When Tl5Te3 (space group I4/mcm) is calculated with r2SCAN+rVV10, the density is 9.19 g/cm³, the energy above competing phases is -12 meV/atom, the cohesive energy is 2.75 eV/atom and the states at Fermi level is 0.31 per eV per atom. In the lab, Tl5Te3 (I4/mcm) shows a density of 9.29 g/cm³ (Cr5B3 type, X-ray density, X-ray diffraction). We ran r2SCAN on Ba3Te2O9 (space group P63/mmc) and found that its formation energy is -2.1 eV/atom.